DFT results

According to DFT-PBEsol, Cs3OI [Pm-3m] has an electron band mass of 0.30 m_0.

At the AK13 level, AgHgInSe3 [Cm] shows an electron band mass of 0.10 m_0.

At the r²SCAN+rVV10 level, NaBaAgGeSe4 [I-4] shows an electron band mass of 0.61 m_0.

At the DFT (LDA) level, O3-NaScO₂ [R-3m] shows an electron band mass of 1.05 m_0.